DFT results

the surface reaction Ir(CH2CHCH2)3(ads) + O(ads) → Ir(CH2CHCH2)2(CH2CCH2)(ads) + OH(ads) on Ir(111) bearing 7.4 preadsorbed O per nm² (A = 1.61 nm²) was studied in optB88-vdW//rev-vdW-DF2 (remark: the same calculation in rev-vdW-DF2 missed its lab check on clean surfaces' barriers; the barrier may be too low, as DFT didn't follow the whole path; it binds differently on the clean surface; the clean surface's cell may differ in width), where its energy of the transition state less that on the clean surface, both relative to the gas equals 0.21 eV.
Within r2SCAN on HSE06 geometries, Ni at an interstitial site (Ni_i) in sapphire (aluminum oxide) (charge +3, spin 1/2, about Ci symmetry, nucleus: Al with 6 O at 1.80 to 1.98 Å and 1 Ni at 2.28 Å, 2.28 Å from the atom with the most spin, mean of 2 alike) is found to have a quadrupole coupling eQVzz/h of ²⁷Al of -1.14 MHz and a net spin on the atom (in its Voronoi cell) of -0.002 electrons.
O-site As (As_O) in monoclinic zirconium dioxide in P2_1/c (O site with CN = 3, charge q = +5, As off-site after optimization, akin to a close interstitial–vacancy pair, carrier scattering excluded, defect conc. 1E20/cm³, directional avg.) was studied in r2SCAN + T-matrix and Boltzmann transport (remark: this method missed its lab check on dopants that give free carriers; the defect's scattering is probably a little low; the host's anharmonic force constants fit less well than usual), where its lattice thermal conductivity at 200 K equals 9.24 W/(m K), its lattice thermal conductivity at 400 K equals 5.83 W/(m K) and its lattice thermal conductivity at 600 K equals 4.46 W/(m K).
Within optB88-vdW//rev-vdW-DF2, Ni(CH2CHCH) on Al-terminated Ni2Al3(10-11) (remark: the same calculation in rev-vdW-DF2 missed its lab check) is found to have a formation energy (against Ni(s), CH4(g) and H2(g)) of 1.81 eV.
an In vacancy near the interface of HfO2 on In-terminated InAs(001) (6.7 Å into the InAs from interface 2, the lower cation-terminated (001) face of InAs against HfO2, at a site bonded to 4 As) was studied in HSE (remark: one site in one model; a broken-symmetry spin state; this method missed its lab check), where its effective correlation energy U (charge -2) equals 0.37 eV.
Within HSE, an N atom (bonded to 2 Si at 1.74 to 1.75 Å and 1 Ga at 1.97 Å; 0.0 Å from the defect's centre; 1.3 Å into the amorphous Si3N4 from the interface at the Ga face (0001) of GaN) at an N dangling bond (backed by two Si and one Ga) (charge 0; spin moment 1 μB; 1.3 Å into the amorphous Si3N4 from the interface at the Ga face (0001) of GaN) in a stack of GaN with Si3N4 films on its polar faces (remark: one small model of the interface; the carrier is trapped on other atoms nearby) is found to have an intrinsic-atomic-orbital (IAO) charge of N (ground state) of -1.00 e.
A Ga atom (bonded to 4 O; to 5 O without the defect; 2.58 Å from the defect) at an O vacancy (charge 0; the missing O was bonded to 1 In and 2 Ga; nearest metals Ga at 1.2 Å, In at 2.2 Å, Ga at 2.6 Å, Ga at 2.8 Å and Ga at 3.5 Å) in amorphous indium gallium oxide with an atomic In:Ga ratio of 1:2 was studied in HSE06 on r2SCAN geometries (remark: such values missed their lab check; a learned potential made the glass), where its quadrupole coupling C_Q of ⁷¹Ga equals 29.7 MHz.
Hf-site La neighboring an O vacancy (La_Hf–V_O) in zircon-type hafnium silicate (charge -2, spin 1/2, about Cs symmetry, nucleus: O with 1 Si at 1.72 Å and 2 Hf at 2.07 to 2.19 Å, 4.34 Å from the atom with the most spin, mean of 2 alike) was studied in HSE, where its net p spin on the atom (in its PAW sphere) equals 0.009 electrons.